Calculated properties

Formula; System; Theory; Remark; Result
α-cristobalite SiO2(101) with 4.9 Q³ silanols/nm²; "O atom (in a molecule with no bond to the surface; bonded to P; accepting 2 H bonds from O) of intact adsorbed PO(OMe)3, coverage 0.61 per nm²"; HSE06 ΔSCF on r2SCAN+rVV10 geometries; its lab check passed, but had no case like this; "E_B(O 1s) (adsorbate-free surface E_vac = 0, calibrated to one experimental line) 537.49 eV; O 1s binding energy shift relative to the substrate peak -0.46 eV"
fluorinated monoclinic HfO2(001), with 7.6 bridging F per nm²; "surface O atom (bonded to 2 Hf, and to Zn of the adsorbate; 0.3 Å below the adsorbate-free surface's top heavy atom) beside intact adsorbed ZnEt2, coverage 0.95 per nm²"; r2SCAN ΔSCF on r2SCAN+rVV10 geometries; "its lab check passed, but had no case like this; one of several forms of this termination; the surface is metastable, as it has a lower form"; "E_B(O 1s) (adsorbate-free surface E_vac = 0, calibrated to one experimental line) 535.92 eV; O 1s binding energy shift relative to the substrate peak -0.52 eV; initial-state contribution to the substrate-referenced oxygen 1s binding-energy shift -0.62 eV; O 1s core-level shift from the substrate line (final-state part only) 0.10 eV"
hydroxylated wurtzite ZnO(0001) (5.6 bridging OH/nm²); "surface O atom (bonded to H and Zn, and to Zr of the adsorbate; donating an H bond to O; 0.6 Å above the adsorbate-free surface's top heavy atom) beside the adsorbed product of the step O-H* + ZrCp(NMe2)3 → O-Zr(C5H5)(NMe2)2* + HNMe2, coverage 0.92 per nm²"; PBEsol ΔSCF on r2SCAN+rVV10 geometries; "its lab check passed, but had no case like this; the slab has an unscreened polarization field; the slab's own field lowers the top's lines by roughly 0.2 eV against the substrate's; the product may have lower forms"; "E_B(O 1s) (adsorbate-free surface E_vac = 0, calibrated to one experimental line) 533.87 eV; O 1s binding energy shift relative to the substrate peak 0.34 eV"